DFT results

the gas-phase reaction Al(iBu)Cl2 → AlCl2 + iBu by a collision-limit estimate on ωB97M(2)//PBE0-D3(BJ) (remark: not checked against measurements) => log10(k∞,max/s⁻¹) at 200 °C -18.0, log10(k∞,max/s⁻¹) at 300 °C -11.4, log10(k∞,max/s⁻¹) at 400 °C -6.8
alpha-Al2O3, Co_Al defect, charge state -1, 3 unpaired electrons by DFT-r2SCAN => Co self-force constant along the softest principal axis 12.6 eV/Å², on-site IFC of Co (intermediate axis) 19.3 eV/Å², on-site force constant of Co along the stiffest direction 19.3 eV/Å²